| compound | space group | system | theory | remark | result |
|---|---|---|---|---|---|
| Ta2MoAlN2 | P21/m | neutral Mo vacancy, 24-atom cell | LDA | - | electronic DOS in a window of about ±0.4 eV centered on the Fermi energy 0.342 states/eV per atom |
| Ca$_2$Ni$_4$InSb$_3$ | P-4m2 | neutral Va$_{Ni}$ defect (site 1 of 3), 30-atom cell | HSE06 | - | electronic DOS in a window of about ±0.4 eV centered on the Fermi energy 0.404 states/eV per atom |
| CdZn3Se2Te2 | Cm | (010) surface, 10.5 Å film | mBEEF | - | electron affinity χ 3.86 eV |
| CaRu$_2$O$_6$ | P-31m | - | PBEsol+DMFT | - | max. long-lived d moment (PM state) 0.882 μ_B; largest instantaneous d-shell magnetic moment 1.897 μ_B |
| Mg$_4$Pd$_2$Ag$_3$ | P-3m1 | - | HSE06 | - | electronic DOS in a window of about ±0.4 eV centered on the Fermi energy 0.304 states/eV per atom |
| Fe$_3$PtPd$_2$ | Pmmm | - | r²SCAN | - | electronic DOS in a window of about ±0.2 eV centered on the Fermi energy 0.581 states/eV per atom; spin polarisation of the electronic states near the Fermi level -53.97 %; largest on-site spin moment 3.200 μ_B |
| MgZn3Ga2 | Immm | Sn substituting for Mg, 1 in 6 | r2SCAN+rVV10 | - | electronic DOS in a window of about ±0.4 eV centered on the Fermi energy 0.278 states/eV per atom |
| La$_4$YGa$_5$ | P4/mmm | (110) slab, 7.8 Å film | r2SCAN+SOC | - | surface energy γ 1.00 J/m2 |
| MgZnO$_2$ | Cm | neutral Va$_{Mg}$ defect (site 1 of 3), 36-atom cell, from the pure elements | PBEsol | - | energy of formation 8.44 eV |
| Rb$_3$Li$_2$I$_5$ | Immm | Cl$_{I}$ defect (4-fold site), 1 in 25 | HSE06 | - | unit-cell edge length a 4.571 Å; b-axis length 6.277 Å; c lattice constant 27.13 Å; average nearest-neighbor distance at the 4-coordinate dopant site 2.487 Å; relative change in mean atomic volume -0.773 % |
| HfZr$_2$TiN$_4$ | P-6m2 | W$_{Ti}$ defect, 1 in 4 | vdW-DF3-opt1 | - | electronic DOS in a window of about ±0.4 eV centered on the Fermi energy 0.321 states/eV per atom |
| ScZr3In3 | - | (0001) film, about 12 Å thick (on the ordered crystal's own axes), with Ga for the outermost In | HISS | - | theoretical electronic band gap 0.00 eV |
| Mn$_2$Rh$_6$B | Fm-3m | neutral Va$_{B}$ defect, 36-atom cell | HSE06 | doubtful | total spin magnetic moment of the cell 39.22 μ_B |
| Cs2TcBr4I2 | I4/mmm | neutral Cs vacancy, 36-atom cell, from the pure elements | r²SCAN | doubtful: a missing or small moment may come from starting with too little spin, or none | energy of formation 4.10 eV |
| Ti5Nb3CN7 | Cm | W substituting for Ti (site 3 of 4), 1 in 10 | r2SCAN+SOC | - | substitution energy E$_{sub}$ 3.64 eV |
| potassium hexafluoroosmate(V) (KOsF$_6$) | R-3 | (11-20) slab, 3.8 Å film | vdW-DF-C09 | - | E$_{vac}$ − E$_{VBM}$ 6.86 eV |